With r2SCAN+U+rVV10, we obtain for orthorhombic Be₂Br₆Mn (Ibam) a calculated direct band gap of 4.44 eV.
With r2SCAN, we obtain for orthorhombic C₂NiSr (Amm2) an electron mass parallel to the a-axis of 0.71 m0, an electron effective mass m_e* along the b direction of 1.3 m0 and a m_e*[001] of 2.1 m0.
Calculations on orthorhombic GeMnV₂ (Ama2) with r2SCAN yield a mean combined spin moment of each Mn atom and the polarization it induces of 1.68 μB.
Calculations on tetragonal Al₂EuGa₂ (I4/mmm) with r2SCAN yield a Eu 5d partial density of states at the Fermi level per eV per Eu atom of 0.29, a Eu 4f partial density of states at the Fermi level per eV per Eu atom of 0.26, a Ga 4s partial density of states at the Fermi level per eV per Ga atom of 0.074, a Ga 4p partial density of states at the Fermi level per eV per Ga atom of 0.17 and an Al 3p partial density of states at the Fermi level per eV per Al atom of 0.12.